Computed values

RPBE//rev-vdW-DF2 gives the reaction TiCpCl3* + Al* → TiCpCl2* + AlCl* on Al-terminated Al3Ti(110) (remark: a lower path, on which other bonds change too, may exist; a lower minimum lies just before the saddle) an activation barrier from the separately adsorbed reactants of 1.03 eV.
CCSD(T)//ωB97X-D3(BJ) predicts that the gas-phase dissociative ionization e⁻ + BH3(thf) → BH3⁺ + THF + 2 e⁻ (thf: tetrahydrofuran) (remark: not checked against measurements) has a thermochemical threshold energy at 0 K of 12.85 eV.
harmonic transition-state theory on rev-vdW-DF2 gives H elimination from adsorbed cyclo[CCHCHCHCHCH] to adsorbed cyclo[CCCHCHCHCH] plus adsorbed H on the Si-terminated Mo$_3$Si(110) surface (remark: this method missed its lab check on barriers) a log10 of the forward rate constant in s⁻¹ (200 °C) of 6.4, a log10 of the forward rate constant in s⁻¹ (300 °C) of 7.7, a log10 of the forward rate constant in s⁻¹ (400 °C) of 8.5 and a log10 of the backward rate constant in s⁻¹ (300 °C, per site at unit coverages) of 9.9.
RPBE//rev-vdW-DF2 gives the splitting of surface-bound SiH$_3$N(CH$_3$)$_2$ into surface-bound SiH$_2$N(CH$_3$)$_2$ and one hydrogen adatom on the silicon/titanium-terminated (131) face of C54 TiSi$_2$ (a-axis shortest, c-axis longest) (remark: not checked against measurements) a reaction energy (each species adsorbed separately) of -0.65 eV.
r²SCAN+rVV10 + harmonic transition-state theory on rescaled rev-vdW-DF2 geometries and vibrations gives outward diffusion of N at the Al-terminated θ-CuAl2(001) surface (the most weakly bound atom of an adsorbed layer of 5.5 N atoms/nm² (4 per cell), with the others left on the surface, from its most stable site up to 2.15 Å deep to that on the surface) (remark: not checked against measurements; a whole plane shifted sideways, so it may depend on the slab's size; the saddle leads to a state with a displaced host atom) a log10 of the rate constant in s⁻¹ (200 °C) of 2.5, a log10 of the rate constant in s⁻¹ (300 °C) of 4.4 and a log10 of the rate constant in s⁻¹ (400 °C) of 5.7.
r²SCAN+rVV10 predicts that the reaction aniline → NHPh* + H* (by N-H scission, opening one of the surface's Si-Si bonds) on Si(100)-(2×1), with one NH2 and one H on each dimer, and every NH2 on the same side of the row (1.18 nm² cell) (remark: this method missed its lab check on barriers; the saddle covers only part of the step) has an activation barrier (from the adsorbed state) of 1.22 eV and a transition-state energy (relative to the separated reactants) of 0.57 eV.
ωB97X-D3(BJ) gives gaseous BiF2 (name: bismuth difluoride) a harmonic wavenumber (mode 1 of 3 in ascending order) of 175 cm-1, a harmonic wavenumber (mode 2 of 3 in ascending order) of 568 cm-1 and a harmonic wavenumber (mode 3 of 3 in ascending order) of 588 cm-1.
r2SCAN predicts that Mo Σ7 (321)[-111] symmetric tilt GB (bcc) containing F (0.93 nm² per solute atom) (remark: not checked against measurements) has a free-surface segregation energy from a substitutional site in bulk Mo (negative if bound) (solute at its most stable site on either fracture surface) of -5.96 eV.
scalar-relativistic CCSD(T) gives a pair of neutral C and La atoms in vacuum (for the lowest-energy unrestricted determinant found) (remark: unlike r2SCAN's) a net number of unpaired spins (0.25 Å apart) of 1.
B2GP-PLYP-D3(BJ)//ωB97X-D3(BJ) gives gaseous Hf(OEt)4 (name: tetraethoxohafnium) (remark: not checked against measurements; the ion is at best metastable) an adiabatic electron affinity of -0.78 eV and an anion vertical detachment energy of 1.09 eV.
RPBE + dilute-defect thermodynamics gives hafnium disilicide (HfSi$_2$) [No. 63] (Hf excess of 0.2 at.%) (remark: the same calculation in r2SCAN missed its lab check on diffusion in compounds; a lower path may exist) an effective activation energy at 300 °C of diffusion by the Hf vacancy, formation plus migration (along b) of 7.58 eV and an effective activation energy at 300 °C of diffusion by the Hf interstitial, formation plus migration (along b) of 8.57 eV.
r²SCAN+rVV10//rev-vdW-DF2 gives atomic I adsorbed on Si-terminated CoSi2(111) precovered with 6.3 I per nm² (supercell area of 1.12 nm²) (remark: the same calculation in rev-vdW-DF2 missed its lab check on clean surfaces) an adsorption energy (negative if bound) of -2.14 eV and a change in adsorption energy from the clean surface (positive if weaker) of 0.49 eV.
rev-vdW-DF2 gives atomic hydrogen adsorbed on the Si-terminated (112) surface of tetragonal MoSi$_2$ with 16.9 preadsorbed silicon atoms per nm² (supercell area of 1.24 nm²) (remark: the surface itself rearranges; the layer rearranges into a lower form than its reference; the layer has a lower arrangement that the search missed) a shortest bond from adsorbate H to surface Si of 1.50 Å.
LDA predicts that wurtzite-structure AlN containing 16.7 at.% magnesium and 16.7 at.% silicon relative to total cations ((0001) layer biaxially strained by +3%, one Al$_{32}$Mg$_8$Si$_8$N$_{48}$ quasirandom cell, no configurational averaging) (remark: not checked against measurements) has a lattice constant a of 3.193 Å and a lattice constant c of 4.846 Å.
CCSD(T)//ωB97X-D3(BJ) gives the gas-phase dissociative electron attachment e⁻ + S(OH) → S + OH⁻ (remark: not checked against measurements) a thermochemical threshold energy at 0 K of 1.42 eV.
r²SCAN-D4/SMD//B3LYP-D4 gives the aqueous cleavage of the B-O bond of B(OH)2-OPO(OH)2 (a cluster model of borophosphosilicate glass) by acid hydrolysis with H3O⁺ (3 additional explicit water molecules, 1 M etchant, associative pathway, not the lowest path found) (remark: this method missed its lab check; probably too high, as the hydronium must stay beside the bond) a Gibbs energy barrier at 25 °C (largest rise from the reactants or any minimum reached first) of 38.3 kJ/mol.
harmonic transition-state theory on r²SCAN+rVV10//rev-vdW-DF2 gives H loss from adsorbed SiH$_2$Cl$_2$ to give SiHCl$_2$* and H* on the Co/Si termination of CoSi(100) after preadsorption of 8.5 Cl atoms nm⁻² (supercell area of 1.17 nm²) (remark: the same calculation in rev-vdW-DF2 missed its lab check on clean surfaces' barriers; the surface itself rearranges; the energy of spin polarization is rev-vdW-DF2's; getting through the layer probably has a higher barrier; the slab's lower magnetic state isn't used) a log10 of the reaction probability per collision from the gas (300 °C, if the layer doesn't block it) of -11.1.
r2SCAN gives a Si dangling bond (backed by three N) with added H near the interface of SiO2 on Si3N4 (model 2) (5.4 Å into the amorphous Si3N4 from interface 1) (remark: one site in one model; the defect moves or rebonds away from this site; a lower structure may be missing; not checked against measurements) a passivation reaction energy (negative if exothermic) exchanging atoms with H2 molecules (Fermi level at mid-gap of amorphous Si3N4) of -0.23 eV.
r²SCAN ΔSCF on r²SCAN+rVV10 geometries predicts that a C atom (in CHF2; bonded to H and 2 F, and to C of the surface) of reacted CF2 (turned into CHF2 (with H from the slab, on C)) on α-cristobalite SiO$_2$(101) surface with 2.4 OSi(CH3)3 and 2.4 OH groups per nm² (adsorbed at an areal density of 0.61/nm²) (remark: not checked against measurements; one of several forms of this termination; other products may be lower) has a core-level C 1s binding-energy shift (relative to C bonded to 2 F in gaseous CF2) of -3.29 eV, an initial-state part of the C 1s shift (relative to C bonded to 2 F in gaseous CF2) of -1.07 eV and a final-state (screening) part of the C 1s shift (relative to C bonded to 2 F in gaseous CF2) of -2.22 eV.
ωB97M-V/SMD//B3LYP-D4 with 12 explicit outer waters plus a DLPNO-CCSD(T) correction found without them gives [ZrF(OH)$_3$(H$_2$O)$_2$] = [ZrF(OH)$_4$(H$_2$O)]⁻ + H⁺ in aqueous solution (remark: the same calculation in ωB97M-V/SMD missed its lab check; the method's mean absolute error on like measurements is 1.9 log units) a pKa at 25 °C of 5.0.
HSE06 (relaxed in HSE06) gives a-In$_2$O$_3$ + 1 H2O (incorporated molecularly or as 2 OH) (at a site beside a void where it rests at charge 0 as two hydroxyls, with O bonded to In at 2.18 Å, In at 2.22 Å, In at 2.27 Å, and O bonded to In at 2.19 Å, In at 2.20 Å, In at 2.35 Å, Fermi level at the conduction band minimum, against water vapour) (remark: a learned potential made the glass; not checked against measurements, and a related check on crystals missed; without dispersion; one site in one model) a formation energy (charge 0) of -0.67 eV.
RPBE//rev-vdW-DF2 predicts that an adlayer of atomic N on Mo/N-terminated β-Mo2N(001) (1.08 nm² cell) (remark: not checked against measurements) has a mean formation energy per adsorbate (0.9 per nm², against N2(g)) of -0.80 eV, a mean formation energy per adsorbate (5.6 per nm², against N2(g)) of -0.78 eV, a mean formation energy per adsorbate (11.1 per nm², against N2(g)) of -0.49 eV, a mean formation energy per adsorbate (12.0 per nm², against N2(g)) of -0.38 eV, a mean formation energy per adsorbate (13.0 per nm², against N2(g)) of -0.27 eV and a mean formation energy per adsorbate (14.8 per nm², against N2(g)) of -0.08 eV.
r²SCAN ΔSCF on r²SCAN+rVV10 geometries predicts that a surface Ru atom (bonded to H and 9 Ru, and to C of the adsorbate; 1.2 Å below the adsorbate-free surface's top heavy atom) beside intact adsorbed Pt(MeCp)Me3 on Ru(0001) surface with a 1/4 ML p(2×2) oxygen adlayer in hcp hollow sites (adsorbed at an areal density of 0.99/nm²) (remark: its lab check passed, but had no case like this; partly dissociated, with a bond stretched by over 18%) has a core-level Ru 3d5/2 binding energy (from the Fermi level, calibrated to one measured line) of 279.64 eV, a core-level Ru 3d5/2 binding-energy shift (relative to the substrate's own line) of -0.36 eV, an initial-state part of the Ru 3d5/2 shift (relative to the substrate's own line) of -0.34 eV and a final-state (screening) part of the Ru 3d5/2 shift (relative to the substrate's own line) of -0.02 eV.
r²SCAN+rVV10 gives trimethylaluminium adsorbed on a full inhibitor layer of acetic acid (bound by AcOH → C2H3O2* + ½ H2; 6.7 per nm²) on Cu (111), bare (surface cell area 1.48 nm²) (remark: not checked against measurements) a molecular adsorption energy (negative if bound) of -0.38 eV.
RPBE predicts that pseudomorphic Ti on bare c-TaN(100) (remark: the same calculation in r2SCAN+rVV10 missed its lab check on wetting; depends on the slab's thickness, as the crystal is unstable; a soft, vacancy-free slab, unlike the real crystal; the slab's layers can slide, which moves energies by 0.2 eV) has an energy per atom to add monolayer 1 from the unstrained bulk metal (negative if it wets) of -0.18 eV, an energy per atom to add monolayer 2 from the unstrained bulk metal of -0.13 eV, a change in surface energy from the first monolayer, against the bulk metal of -0.29 J/m² and a binding energy per atom of the first monolayer against free atoms (positive if bound) of 4.99 eV.
HSE06 on r²SCAN geometries gives the four-layer cubic inclusion on (0001) in indium(III) phosphide (InP) [No. 186] (both boundaries taken together, periodic images 55 Å apart) (remark: not checked against measurements; a shift away from the gap comes only from the repetition) a calculated band gap narrowing of 0.027 eV, a valence band edge relative to the perfect crystal's of -0.005 eV and a conduction band edge relative to the perfect crystal's of -0.032 eV.
rev-vdW-DF2 with spin-orbit coupling predicts that a 3-layer stack of MoSi2N4 in AbBcBbA BcCaCcB CaAbAaC stacking (stacking notation starts at the bottom, capitals mark anions) (remark: not checked against measurements) has a share of the conduction band minimum on layer 2 from the bottom of 0.00 % and a share of the conduction band minimum on layer 3 from the bottom of 100 %.
a collision-limit estimate on ωB97M-V//PBE0-D3(BJ) predicts that the gas-phase reaction CuCp(C2Me2) → CuCp + butyne (C2Me2: 2-butyne, butyne: 2-butyne) (remark: not checked against measurements; unsure, as CCSD(T) disagrees) has a log10 of an upper bound on the high-pressure rate constant in s⁻¹ (200 °C) of 0.1, a log10 of an upper bound on the high-pressure rate constant in s⁻¹ (300 °C) of 3.0 and a log10 of an upper bound on the high-pressure rate constant in s⁻¹ (400 °C) of 5.1.
ωB97M-V//ωB97X-D3(BJ) predicts that the gas-phase dissociative ionization e⁻ + SiF3(NEtMe) → SiF2(NEtMe) + F⁺ + 2 e⁻ (remark: not checked against measurements) has a thermochemical threshold energy at 0 K of 24.44 eV.
ωB97X-D3(BJ) gives gaseous PtO(OH)2⁺ (doublet, cation of: dihydroxooxoplatinum) a Hirshfeld charge on the Pt atom of 0.92 e, a Hirshfeld charge on the lone O on the central Pt of -0.03 e, a Hirshfeld charge on each hydroxo ligand of 0.05 e, a Hirshfeld spin population on the Pt atom of 0.31, a Hirshfeld spin population on the lone O on the central Pt of 0.73 and a Hirshfeld spin population on each hydroxo ligand of -0.02.
PBEsol gives wurtzite ZnO with Ca on 8.33% of the cation sites ((0001) film at -3% biaxial strain, one quasi-random Zn44Ca4O48 cell, single domain) (remark: the same calculation in r2SCAN+rVV10 missed its lab check) a piezoelectric constant d33,f of a clamped film (along its normal) of 3.73 pm/V.
harmonic transition-state theory on r²SCAN+rVV10//rev-vdW-DF2 gives AlHI(ads) → AlH(ads) + I(ads) on Al$_3$Sc(111) with mixed Al/Sc termination (remark: the same calculation in rev-vdW-DF2 missed its lab check on barriers) a log10 of the forward rate constant in s⁻¹ (200 °C) of 12.0, a log10 of the forward rate constant in s⁻¹ (300 °C) of 12.2, a log10 of the forward rate constant in s⁻¹ (400 °C) of 12.4 and a log10 of the backward rate constant in s⁻¹ (300 °C, per site at unit coverages) of 10.0.